formula, symmetry, theory, result
intermetallic LaNi4CuGa2, R-3m, r²SCAN, ρ × λ (worst axis) 19.3 ×10⁻¹⁶ Ω m²
Ni4(PO4)3, I-42d, r²SCAN+U, ρ × λ (worst axis) 110 ×10⁻¹⁶ Ω m²; spin polarization of the current 100 %
intermetallic WRu2Pt4, C2/m, r²SCAN, ρ × λ (worst axis) 10.3 ×10⁻¹⁶ Ω m²
intermetallic SrCaAu4, Immm, r²SCAN, ρ × λ (worst axis) 26.6 ×10⁻¹⁶ Ω m²
La2ZnGa4Al3, P-4m2, r²SCAN, ρ × λ (worst axis) 31.9 ×10⁻¹⁶ Ω m²
Y2HfCu4Ge4 (yttrium hafnium copper germanide), Immm, r²SCAN, ρ × λ (worst axis) 35.5 ×10⁻¹⁶ Ω m²
intermetallic RuRh4Al5, P4/mmm, r²SCAN, ρ × λ (worst axis) 24.1 ×10⁻¹⁶ Ω m²
intermetallic MnAu6In, P4/mmm, r²SCAN, ρ × λ (worst axis) 13.1 ×10⁻¹⁶ Ω m²
Pr2Re3Si5 (praseodymium rhenium silicide), P4/mnc, r²SCAN, ρ × λ (worst axis) 86.9 ×10⁻¹⁶ Ω m²
intermetallic BaCoIn6, P4/mmm, r²SCAN, ρ × λ (worst axis) 31.2 ×10⁻¹⁶ Ω m²
Mg3Rh5B2 (magnesium rhodium boride), P4/mbm, r²SCAN, ρ × λ (worst axis) 24.5 ×10⁻¹⁶ Ω m²
intermetallic TmZnAl, P63/mmc, r²SCAN, ρ × λ (worst axis) 12.5 ×10⁻¹⁶ Ω m²